Calculated properties

Within GGA-PBEsol, CuBr (copper(I) bromide) in Fm-3m is found to have a calculated band gap of 0.00 eV. As measured, CuBr (zinc blende, F-43m) has a band gap of 3.05 eV (298 K).
Within HSE, SnCl3 in P31c is found to have a calculated band gap of 3.24 eV.
SbI (antimony monoiodide) in C2/m was studied in HSE, where its calculated band gap equals 1.31 eV.
KHCO2 (potassium formate) in Cmcm was studied in HSE, where its calculated band gap equals 6.12 eV.
wolframite indium tantalate in P2/c was studied in HSE, where its calculated band gap equals 5.37 eV.
Within HSE, ZnGeSbP in Cc is found to have a calculated band gap of 1.21 eV.
Zr3Si2 in P4/mbm was studied in GGA-PBEsol, where its calculated band gap equals 0.00 eV.
Sr2PbO3 in Imm2 was studied in HSE, where its calculated band gap equals 1.63 eV.
Within HSE, CaZn2P2 in P-3m1 is found to have a calculated band gap of 1.52 eV.
Within HSE, Na3In2As3 in Pmmn is found to have a calculated band gap of 0.27 eV.
Within HSE06+D3, In(NH3)(NH2)F2 in Cm is found to have a calculated band gap of 4.57 eV.
Within HSE, LiN3 (lithium azide) in C2/m is found to have a calculated band gap of 5.02 eV.